Task: estimate the DFT-r2SCAN result for ScV₄C₄ [I4/m].
Answer: ρ_calc 5.08 g/cm³, cohesive energy 6.49 eV/atom and total density of states (TDOS) at E_F 0.449 per eV per atom

Q: What does DFT-r2SCAN give for Ag₃AuSiO₄ [P-1]?
A: The ρ_calc is 7.70 g/cm³, the decomposition energy (negative if stable) is 45 meV/atom and the cohesive energy is 4.17 eV/atom.

Task: estimate the r²SCANh result for LaSmO₃ [P-3m1].
Answer: ρ_calc 7.23 g/cm³

Task: estimate the DFT-r2SCAN result for Nd₅NiBi₂ [Pbam].
Answer: ρ_calc 8.15 g/cm³, decomposition energy (negative if stable) -9 meV/atom and total density of states (TDOS) at E_F 0.64 per eV per atom

Q: What does r²SCAN+rVV10 give for SnTeO4F2 [P21] (no spin)?
A: The ρ_calc is 5.95 g/cm³ and the cohesive energy is 4.01 eV/atom.

Q: What does DFT-r2SCAN give for Cs₂InCr₂HfSe₈ [C2/m]?
A: The ρ_calc is 4.99 g/cm³, the decomposition energy (negative if stable) is 63 meV/atom, the cohesive energy is 3.77 eV/atom and the total density of states (TDOS) at E_F is 0.36 per eV per atom.

Q: What does DFT-r2SCAN give for KTi₆Ru₆Al₂Bi₂ [Pmm2]?
A: The ρ_calc is 7.48 g/cm³, the decomposition energy (negative if stable) is 57 meV/atom, the cohesive energy is 5.29 eV/atom and the total density of states (TDOS) at E_F is 0.40 per eV per atom.

Q: What does DFT-r2SCAN give for Hf₃C₂S₂ [R-3m]?
A: The ρ_calc is 9.08 g/cm³, the decomposition energy (negative if stable) is 95 meV/atom, the cohesive energy is 7.05 eV/atom and the total density of states (TDOS) at E_F is 0.15 per eV per atom.

Q: What does r²SCAN+rVV10 give for B-Nb₂O₅ [C2/c]?
A: The ρ_calc is 5.30 g/cm³, the decomposition energy (negative if stable) is -96 meV/atom and the cohesive energy is 6.90 eV/atom.
When it is measured, the density is 5.29 g/cm³ (B, X-ray). When Nb2O5 (phase not stated) is measured, the cohesive energy is 6.85 eV per atom (atomization enthalpy at 298 K, from measured heats, thermochemical cycle).

Task: estimate the DFT-r2SCAN result for K₃Sc₃PoSe₅ [Cm].
Answer: ρ_calc 4.30 g/cm³, decomposition energy (negative if stable) 20 meV/atom and cohesive energy 4.21 eV/atom

Task: estimate the DFT-r2SCAN result for V2Tc [P-3m1].
Answer: ρ_calc 8.25 g/cm³, decomposition energy (negative if stable) 25 meV/atom, cohesive energy 5.57 eV/atom and total density of states (TDOS) at E_F 0.52 per eV per atom

Q: What does DFT-r2SCAN give for Co₄Ge₃As [Pmn2₁]?
A: The ρ_calc is 8.42 g/cm³, the decomposition energy (negative if stable) is 19 meV/atom, the cohesive energy is 4.29 eV/atom and the total density of states (TDOS) at E_F is 0.19 per eV per atom.

Q: What does r²SCAN+rVV10 give for BiAlHf₂Ti₄O₁₆ [P2/c]?
A: The ρ_calc is 6.84 g/cm³, the decomposition energy (negative if stable) is 34 meV/atom and the cohesive energy is 6.66 eV/atom.

Task: estimate the r²SCAN+rVV10 result for Rb₄LiSc₂CuP₄ [P-42m].
Answer: ρ_calc 3.43 g/cm³, decomposition energy (negative if stable) 24 meV/atom and cohesive energy 3.50 eV/atom

Task: estimate the DFT-r2SCAN result for Sr3Be2ZnSi3 [Cmcm].
Answer: ρ_calc 3.55 g/cm³, decomposition energy (negative if stable) 28 meV/atom, cohesive energy 3.56 eV/atom and total density of states (TDOS) at E_F 0.20 per eV per atom

Task: estimate the DFT-r2SCAN result for LiSr₂Mg₂AlN₄ [P1].
Answer: ρ_calc 3.85 g/cm³, decomposition energy (negative if stable) 27 meV/atom and cohesive energy 4.11 eV/atom

Task: estimate the DFT-r2SCAN result for BiNb₅O₁₅ [P-1].
Answer: ρ_calc 5.87 g/cm³, decomposition energy (negative if stable) 56 meV/atom and cohesive energy 6.20 eV/atom

Task: estimate the DFT-r2SCAN result for Th16Au17In15 [I-43m].
Answer: ρ_calc 11.17 g/cm³, decomposition energy (negative if stable) 18 meV/atom, cohesive energy 4.66 eV/atom and total density of states (TDOS) at E_F 0.42 per eV per atom

Q: What does DFT-r2SCAN give for Ba₄Mo₃S₇ [Fm-3m]?
A: The ρ_calc is 4.79 g/cm³, the decomposition energy (negative if stable) is 107 meV/atom and the cohesive energy is 4.89 eV/atom.

Q: What does r²SCAN+rVV10 give for As₂O₃ [P2₁]?
A: The ρ_calc is 4.12 g/cm³, the decomposition energy (negative if stable) is 11 meV/atom and the cohesive energy is 4.22 eV/atom.
Measurements on As2O3 (cubic (arsenolite), Fd-3m) find a density of 3890 kg/m³. Measurements on As2O3 (phase not stated) find a cohesive energy of 4.16 eV per atom (heats of formation).

Q: What does r²SCAN+rVV10 give for KLaSe₂ [R-3m]?
A: The ρ_calc is 4.38 g/cm³, the decomposition energy (negative if stable) is -104 meV/atom and the cohesive energy is 4.74 eV/atom.

Task: estimate the DFT-r2SCAN result for CuAlZrS₄ [P4₁22].
Answer: ρ_calc 3.87 g/cm³ and cohesive energy 4.85 eV/atom

Task: estimate the DFT-r2SCAN result for Li4HfS4 [Pnma].
Answer: ρ_calc 3.09 g/cm³, decomposition energy (negative if stable) 91 meV/atom and cohesive energy 4.29 eV/atom

Q: What does r²SCAN+rVV10 give for OsSbSe [P21/c]?
A: The ρ_calc is 10.82 g/cm³, the decomposition energy (negative if stable) is -70 meV/atom and the cohesive energy is 4.89 eV/atom.
Experimentally, it has a density of 10.89 g/cm³ (arsenopyrite type, 298 K, X-ray density).

Task: estimate the DFT-r2SCAN result for K₃Hf₄Ta₂N₉ [C2/m].
Answer: ρ_calc 9.08 g/cm³, decomposition energy (negative if stable) 74 meV/atom, cohesive energy 6.23 eV/atom and total density of states (TDOS) at E_F 0.29 per eV per atom

Q: What does DFT-r2SCAN give for ScGeTe3 [P-31m]?
A: The ρ_calc is 5.08 g/cm³, the decomposition energy (negative if stable) is -31 meV/atom and the cohesive energy is 3.72 eV/atom.

Q: What does DFT-r2SCAN give for Co2RuAl3 [P-3m1]?
A: The ρ_calc is 6.93 g/cm³, the decomposition energy (negative if stable) is -2 meV/atom, the cohesive energy is 5.03 eV/atom and the total density of states (TDOS) at E_F is 0.25 per eV per atom.

Task: estimate the r²SCAN+rVV10 result for CaNi [P6₃/mmc].
Answer: ρ_calc 3.37 g/cm³, decomposition energy (negative if stable) 7 meV/atom, cohesive energy 3.65 eV/atom and total density of states (TDOS) at E_F 0.67 per eV per atom

Task: estimate the DFT-r2SCAN result for KNaLa14Ge7Te8 [R3m].
Answer: ρ_calc 5.67 g/cm³, decomposition energy (negative if stable) 35 meV/atom, cohesive energy 4.74 eV/atom and total density of states (TDOS) at E_F 0.08 per eV per atom

Task: estimate the r²SCAN+rVV10 result for SnGeF₄ [P2₁2₁2₁].
Answer: ρ_calc 4.45 g/cm³ and cohesive energy 4.14 eV/atom

Q: What does DFT-r2SCAN give for PbCuZn₇Co₁₅S₃₂ [R3m]?
A: The ρ_calc is 4.88 g/cm³, the decomposition energy (negative if stable) is 36 meV/atom and the cohesive energy is 3.86 eV/atom.

Task: estimate the optB88-vdW result for TcAs₂ [Pnnm].
Answer: ρ_calc 7.68 g/cm³, decomposition energy (negative if stable) 47 meV/atom and total density of states (TDOS) at E_F 0.95 per eV per atom